Calculations on the recoil ejection of Si(OH)2 from the surface of α-quartz SiO2(0001) with 9.7 geminal silanols per nm² (kick along the outward normal to the group Si(OH)2 as a whole, which has 2 Si-O bonds to the surface and whose Si lies 1.00 Å below the highest atom, 1.44 nm² cell at 0 K, one trajectory after a recoil of 17.04 eV) with r²SCAN molecular dynamics (remark: may be off, as the trajectory didn't conserve energy well) yield a sum of the sphere-projected local magnetic moments on the Si(OH)2 at 7.45 fs of 0.00 μB, a sum of the sphere-projected local magnetic moments on the Si(OH)2 at 16.48 fs of 0.00 μB, a sum of the sphere-projected local magnetic moments on the Si(OH)2 at 26.6 fs of 0.00 μB, a sum of the sphere-projected local magnetic moments on the Si(OH)2 at 42.45 fs of 0.00 μB, a sum of the sphere-projected local magnetic moments on the Si(OH)2 at 72.28 fs of 0.00 μB and a sum of the sphere-projected local magnetic moments on the Si(OH)2 at 119.58 fs of 0.00 μB.